DFT results

## trigonal S$_2$Se$_2$TaW (P3m1)
r²SCAN+rVV10 results
lattice constant a: 3.311 Å
lattice constant c: 12.71 Å

## hexagonal AgCo (P$\bar{6}$m2)
GGA-PBEsol results
lattice constant a: 2.669 Å
lattice constant c: 4.470 Å
density: 10.05 g/cm³
mean distance to the nearest neighbour: 2.669 Å
shortest distance between two atoms: 2.669 Å